Calculated properties

Crystal, Space group, Case, Theory, Remark, Result
CaRuSn, -, "(100)-oriented slab, thickness ≈ 9 Å, indices referred to the ordered cell, Cd substituted for the outermost Ca", DFT-PBEsol, -, calculated bandgap 0.00 eV
C54 titanium disilicide, Fddd, "vanadium replacing titanium, sublattice concentration 1/12", DFT (r2SCAN), -, electronic DOS in a window of about ±0.4 eV centered on the Fermi energy 0.332 states/eV per atom
Ca2Ge3MgPt4, C222, "neutral calcium vacancy (V(Ca)), 30-atom simulation cell, with respect to the elemental phases", DFT-PBEsol, -, defect formation energy 3.26 eV
AsMg2Ni3, R-3m, "zinc replacing nickel (Zn(Ni)), sublattice concentration 1/12", AM05, -, electronic DOS in a window of about ±0.4 eV centered on the Fermi energy 0.501 states/eV per atom
In7As3Sb4, R3m, "Sn substituting for Sb (site 4 of 4), 8.33% Sn", hybrid DFT (HSE06), -, calculated HOMO-LUMO gap 0.000 eV
Bi3CuO6, P2/m, "(110) surface plane, thickness t = 12.6 Å", DFT-PBEsol, -, electron affinity (EA) 4.92 eV
PtCuAl, -, "(110) film, about 8 Å thick, with Co for the outermost Cu", r²SCAN+SOC, doubtful, vacuum work function 4.53 eV
Ca4H12Rh3, Im-3m, "nitrogen replacing hydrogen (N(H)) (1-fold site), sublattice concentration 1/24", DFT (r2SCAN), -, a-axis lattice constant 7.258 Å; avg. dopant–NN distance 2.053 Å; change in cell volume per atom 0.230 %
La4InGa3, R-3m, -, DFT-PBEsol, -, mean atomic volume 26.6 Å³/atom
Al3B2Ga3P8, R3m, -, TM, doubtful: it includes the strain energy of another functional's geometry, E_f -0.25 eV per atom
Mg2MnO6Pb, R3, "lithium replacing magnesium (Li(Mg)) (site 1 of 2), sublattice concentration 1/8", DFT (r2SCAN), -, total magnetic moment per cell 11 Bohr magnetons; largest atomic spin magnetic moment 2.649 Bohr magnetons
Cu2SnS2Se, Cmc21, -, PET-OMat-S (machine-learned potential), without LO-TO splitting, highest phonon wavenumber at q = 0 (without LO–TO splitting) 321 cm^-1